Within DD-PBE0 on HSE06 geometries, a rhodium-for-indium substitution in bixbyite In2O3 (charge +1, spin 1/2, on the In site with 6 O at a mean 2.18 Å, about Ci symmetry, nucleus: O with 4 In at 2.13 to 2.23 Å, 4.07 Å from the atom with the most spin, mean of 2 alike) is found to have a ¹⁷O isotropic hyperfine coupling constant of -1.63 MHz, a ¹⁷O anisotropic hfi parameter (A∥ − a)/2 of -1.41 MHz, a nuclear quadrupole coupling constant of ¹⁷O of -1.02 MHz and a spin density integrated over the atom's Voronoi cell of 0.008 electrons. Within DD-PBE0 on HSE06 geometries, Hf on Al's site next to interstitial O in α-Al2O3 (space group R-3c) (charge +2, spin 1/2, about C1 symmetry, nucleus: O with 1 O at 1.35 Å, 1 Al at 1.78 Å and 1 Hf at 2.45 Å, part of the defect and with the most spin) is found to have a ¹⁷O isotropic hyperfine coupling constant of -52.7 MHz, a ¹⁷O anisotropic hfi parameter (A∥ − a)/2 of -99.7 MHz and a spin density integrated over the atom's Voronoi cell of 0.534 electrons. A rhodium-for-titanium substitution in rutile TiO2 (charge +1, spin 1, about Cs symmetry, nucleus: O with 2 Ti at 1.95 to 1.96 Å and 1 Rh at 1.99 Å, 1.99 Å from the atom with the most spin) was studied in DD-PBE0 on HSE06 geometries, where its ¹⁷O isotropic hyperfine coupling constant equals 0.66 MHz, its ¹⁷O anisotropic hfi parameter (A∥ − a)/2 equals -3.03 MHz, its nuclear quadrupole coupling constant of ¹⁷O equals -4.07 MHz and its spin density integrated over the atom's Voronoi cell equals 0.064 electrons. A complex of a calcium-for-gallium substitution and a tin-for-gallium substitution in monoclinic Ga2O3 (charge +1, spin 1/2, on the Ga site with 6 O at a mean 2.00 Å and the Ga site with 6 O at a mean 2.00 Å, about C1 symmetry, nucleus: O with 3 Ga at 1.84 to 1.97 Å, 2.78 Å from the atom with the most spin) was studied in r2SCAN on HSE06 geometries (remark: in a test radical the isotropic part was over 25% off the all-electron value), where its ¹⁷O isotropic hyperfine coupling constant equals -20.8 MHz and its ¹⁷O anisotropic hfi parameter (A∥ − a)/2 equals -18.2 MHz. A complex of a silver-for-zinc substitution and a tin-for-zinc substitution in wurtzite ZnO (charge +2, spin 1/2, about C1 symmetry, nucleus: O with 3 Zn at 1.98 Å and 1 Ag at 2.15 Å, 2.15 Å from the atom with the most spin) was studied in HSE, where its ¹⁷O isotropic hyperfine coupling constant equals -46.9 MHz, its ¹⁷O anisotropic hfi parameter (A∥ − a)/2 equals -37.5 MHz, its nuclear quadrupole coupling constant of ¹⁷O equals -4.04 MHz, its EFG asymmetry parameter η equals 0.05, its spin density integrated over the atom's Voronoi cell equals 0.225 electrons and its local s-channel spin population (PAW-sphere projection) equals 0.007 electrons. Within DD-PBE0 on HSE06 geometries, a complex of a lanthanum-for-zirconium substitution and a lanthanum-for-zirconium substitution in baddeleyite (ZrO2) (charge -1, spin 1/2, about C1 symmetry, nucleus: O with 2 Zr at 2.09 to 2.15 Å and 2 La at 2.39 to 2.40 Å, 2.52 Å from the atom with the most spin) (remark: this charge is never the stable one) is found to have a ¹⁷O isotropic hyperfine coupling constant of -6.67 MHz, a ¹⁷O anisotropic hfi parameter (A∥ − a)/2 of -9.46 MHz and a spin density integrated over the atom's Voronoi cell of 0.052 electrons. Within DD-PBE0 on HSE06 geometries, Al on Hf's site next to N on O's site in HfO2 (space group Pca21) (charge -1, spin 1/2, on the O site with 3 Hf at a mean 2.10 Å, about C1 symmetry, nucleus: O with 3 Hf at 2.02 to 2.10 Å, 2.9 Å from the atom with the most spin) (remark: the electron may be partly the host's own) is found to have a ¹⁷O isotropic hyperfine coupling constant of -7.09 MHz, a ¹⁷O anisotropic hfi parameter (A∥ − a)/2 of -2.78 MHz and a spin density integrated over the atom's Voronoi cell of 0.017 electrons. A copper-for-germanium substitution in rutile GeO2 (space group No. 136) (charge +1, spin 2, about C2v symmetry, nucleus: O with 3 Ge at 1.86 to 1.93 Å, 4.45 Å from the atom with the most spin, mean of 4 alike) was studied in PBEsol on HSE06 geometries (remark: not a gapped ground state in this method), where its ¹⁷O isotropic hyperfine coupling constant equals -0.92 MHz, its ¹⁷O anisotropic hfi parameter (A∥ − a)/2 equals -1.79 MHz, its nuclear quadrupole coupling constant of ¹⁷O equals 7.15 MHz and its spin density integrated over the atom's Voronoi cell equals 0.043 electrons. A lanthanum-for-hafnium substitution in HfSiO4 (space group No. 141) (charge +1, spin 1, about C1 symmetry, nucleus: O with 1 Si at 1.66 Å and 2 Hf at 2.19 to 2.29 Å, 2.25 Å from the atom with the most spin) was studied in HSE (remark: the defect's images may have set the spin's place), where its ¹⁷O isotropic hyperfine coupling constant equals -27.1 MHz, its ¹⁷O anisotropic hfi parameter (A∥ − a)/2 equals -28.9 MHz, its spin density integrated over the atom's Voronoi cell equals 0.345 electrons, its local s-channel spin population (PAW-sphere projection) equals 0.009 electrons and its p-orbital spin population in the atom's PAW sphere equals 0.299 electrons. Within HSE, a complex of a fluorine-for-oxygen substitution and a fluorine-for-oxygen substitution in zircon-type ZrSiO4 (charge +1, spin 1/2, about C2 symmetry, nucleus: O with 1 Si at 1.61 Å and 2 Zr at 2.14 to 2.20 Å, 2.14 Å from the atom with the most spin, mean of 2 alike) (remark: this charge is never the stable one) is found to have a ¹⁷O isotropic hyperfine coupling constant of 6.17 MHz, a ¹⁷O anisotropic hfi parameter (A∥ − a)/2 of -3.01 MHz, a spin density integrated over the atom's Voronoi cell of 0.047 electrons, a local s-channel spin population (PAW-sphere projection) of -0.001 electrons and a p-orbital spin population in the atom's PAW sphere of 0.006 electrons. Within PBEsol on HSE06 geometries, Sr on Hf's site next to interstitial H in HfZrO4 (space group Pc) (polar orthorhombic phase, Hf and Zr in alternate (001) planes, charge 0, spin 1/2, about C1 symmetry, nucleus: O with 2 Hf at 2.04 to 2.14 Å and 1 Zr at 2.17 Å, 4.56 Å from the atom with the most spin) (remark: this charge is never the stable one) is found to have a ¹⁷O isotropic hyperfine coupling constant of -2.47 MHz, a ¹⁷O anisotropic hfi parameter (A∥ − a)/2 of -6.01 MHz, a nuclear quadrupole coupling constant of ¹⁷O of 1.08 MHz and a spin density integrated over the atom's Voronoi cell of 0.038 electrons. Within HSE, a complex of an arsenic-for-silicon substitution and a zirconium-for-silicon substitution in α-quartz SiO2 (charge 0, spin 1/2, about C1 symmetry, nucleus: O with 2 Si at 1.62 to 1.63 Å, 4.22 Å from the atom with the most spin) (remark: this charge is never the stable one) is found to have a ¹⁷O isotropic hyperfine coupling constant of -3.78 MHz, a ¹⁷O anisotropic hfi parameter (A∥ − a)/2 of -2.70 MHz, a nuclear quadrupole coupling constant of ¹⁷O of -5.13 MHz, an EFG asymmetry parameter η of 0.30, a spin density integrated over the atom's Voronoi cell of 0.014 electrons and a local s-channel spin population (PAW-sphere projection) of 0.001 electrons. Within PBEsol on HSE06 geometries, B on Mg's site next to Ti on Mg's site in MgO (space group Fm-3m) (charge +1, spin 1, about C1 symmetry, nucleus: O with 1 B at 1.39 Å, 3 Mg at 2.11 to 2.26 Å and 1 Ti at 2.25 Å, 2.25 Å from the atom with the most spin) is found to have a ¹⁷O isotropic hyperfine coupling constant of -13.0 MHz, a ¹⁷O anisotropic hfi parameter (A∥ − a)/2 of 0.71 MHz, a nuclear quadrupole coupling constant of ¹⁷O of -3.34 MHz and a spin density integrated over the atom's Voronoi cell of 0.058 electrons. A gold-for-titanium substitution in tetragonal SrTiO3 (charge 0, spin 1/2, about C1 symmetry, nucleus: O with 1 Ti at 1.95 Å, 1 Au at 1.99 Å and 3 Sr at 2.63 to 2.81 Å, 1.99 Å from the atom with the most spin) was studied in PBEsol on HSE06 geometries (remark: this charge is never the stable one; some of the distortion may be the host's own), where its ¹⁷O isotropic hyperfine coupling constant equals -13.1 MHz, its ¹⁷O anisotropic hfi parameter (A∥ − a)/2 equals -4.44 MHz, its nuclear quadrupole coupling constant of ¹⁷O equals -7.52 MHz and its spin density integrated over the atom's Voronoi cell equals 0.025 electrons. Within PBEsol on HSE06 geometries, a complex of an oxygen-for-nitrogen substitution and a zirconium-for-aluminum substitution in wurtzite AlN (charge +1, spin 1/2, about Cs symmetry, nucleus: O with 3 Al at 1.88 to 1.92 Å and 1 Zr at 2.20 Å, part of the defect, 2.2 Å from the atom with the most spin) is found to have a ¹⁷O isotropic hyperfine coupling constant of -7.37 MHz, a ¹⁷O anisotropic hfi parameter (A∥ − a)/2 of -5.87 MHz, a nuclear quadrupole coupling constant of ¹⁷O of 1.41 MHz and a spin density integrated over the atom's Voronoi cell of 0.067 electrons. Within HSE, a complex of an aluminum-for-lanthanum substitution and a zirconium-for-lanthanum substitution in hexagonal La2O3 (charge 0, spin 1/2, about Cs symmetry, nucleus: O with 1 Al at 1.78 Å, 1 Zr at 2.34 Å and 2 La at 2.51 Å, 2.34 Å from the atom with the most spin) (remark: this charge is never the stable one) is found to have a ¹⁷O isotropic hyperfine coupling constant of -13.3 MHz, a ¹⁷O anisotropic hfi parameter (A∥ − a)/2 of -2.49 MHz, a nuclear quadrupole coupling constant of ¹⁷O of -1.52 MHz, an EFG asymmetry parameter η of 0.27, a spin density integrated over the atom's Voronoi cell of 0.052 electrons and a local s-channel spin population (PAW-sphere projection) of 0.001 electrons.